formula  case  theory  surface energy γ [J/m²]
(110)-oriented Heusler AlPd2Sc surface  6.7 Å thin film  r2SCAN meta-GGA  1.36